When Ca$_{3}$ZnSn$_{2}$ (P4/mmm) is calculated with DFT (PBEsol), the bulk resistivity × MFP, c direction is 46.29 10⁻¹⁶ Ω m².
When LuOBr (P4/nmm) (in the LaOBr lattice) is calculated with DSH, the calculated bandgap energy is 5.34 eV.
We ran DFT (PBEsol) on Ta$_{2}$NbVN$_{4}$ (P4mm) (remark: not the ground state; doubtful) and found that its bulk modulus B is 337 GPa.
We ran r2SCAN+D3(BJ) on KGeO$_{6}$I (P312) (remark: without LO-TO splitting) and found that its top zone-centre optical mode is 721 1/cm.
When In2BiTe (R-3m) is calculated with DFT (PBEsol), the cell length a is 4.312 angstrom, the length of lattice vector c is 21.94 angstrom, the ρ$_{calc}$ is 7.984 g/cc and the mean nearest-neighbor separation is 3.088 angstrom.
We ran DFT (PBEsol) on LuTaO4 (P2/c) (+2.4% uniaxial strain along [010]) (remark: without LO-TO splitting) and found that its top zone-centre optical mode is 805 1/cm.
We ran HSE06 hybrid DFT on Zn4SeSPo2 (I-4) and found that its electron effective mass is 0.08 m_0.
We ran rVV10 on ordered HgGaS$_{1.5}$Se$_{0.5}$ (Cm) and found that its wavenumber of the lowest-lying optical phonon at the Brillouin zone centre (negative if imaginary) is 28.77 1/cm.
We ran r2SCAN meta-GGA on TiCuIn (P6$_{3}$/mmc) and found that its calculated bandgap energy is 0.00 eV.
We ran DFT (PBEsol) on IrAgCuAl (F$\bar{4}$3m) and found that its bulk modulus B is 187 GPa.
When KAu$_{2}$PSe$_{4}$ (I222) (under 1.5 GPa) is calculated with HSE06 hybrid DFT (remark: without LO-TO splitting), the top zone-centre optical mode is 445 1/cm.
When CaLaAuIn (F-43m) is calculated with AM05 (remark: without LO-TO splitting), the top zone-centre optical mode is 174 1/cm.
We ran r2SCAN meta-GGA on ordered Cs$_{0.25}$Rb$_{0.75}$HPo (Imm2) and found that its calculated bandgap energy is 0.00 eV.
When VCo$_{3}$Al$_{2}$ (P4/mmm) (+2.4% [001] uniaxial strain, lateral dimensions fixed) is calculated with LDA (VWN), the density of electronic states g(E) within roughly 0.2 eV on either side of the Fermi level is 1.075 states/eV per atom, the DOS spin polarization near E$_{F}$ is 12.46 % and the highest spin magnetic moment among all atomic sites is 0.455 μB.
When MoNiGa (P$\bar{6}$2m) is calculated with DFT (PBEsol), the wavenumber of the lowest-lying optical phonon at the Brillouin zone centre (negative if imaginary) is 75.76 1/cm.
We ran DFT (PBEsol) on Rb$_{3}$WO$_{3}$F$_{3}$ (R3) (in the K$_{3}$WO$_{3}$F$_{3}$ lattice) and found that its wavenumber of the lowest-lying optical phonon at the Brillouin zone centre (negative if imaginary) is 48.15 1/cm, its ⟨ε$_{∞}$⟩ is 2.694, its orientationally averaged refractive index in the long-wavelength limit is 1.641 and its refractive index difference n$_{e}$ − n$_{o}$ is -0.070.